We ran r²SCAN on a nickel-for-iridium substitution (site 1 of 3) in InIr4Ca2Ge3 (C222) (1 in every 12 substituted) and found that its density of states within about 0.4 eV of the Fermi energy is 0.434 states/eV per atom. When AuScBa (P4/nmm) is calculated with OFR2, the density of states within about 0.4 eV of the Fermi energy is 1.301 states/eV per atom.